formula; space group; case; functional; result
Mn2CdSi(110) surface; P4/mmm; 3.9-Å-thick slab; RPBE; "density of states within about 0.2 eV of the Fermi level 0.723 states/eV per atom; spin polarisation near the Fermi level -35.17 %; largest spin moment on one atom 3.215 μB"
InAl2P2As; P3m1; O substituting for P (next to 1 Al and 3 In), 1 in 8; MACE-MPA-0 (machine-learned potential); substitution energy -1.93 eV
Al2B2N3P; Cm; -; DFT-PBE; formation energy -0.73 eV per atom
ordered Si0.5Ge0.5; Iba2; -; DFT-PBEsol; volume 19.4 Å³ per atom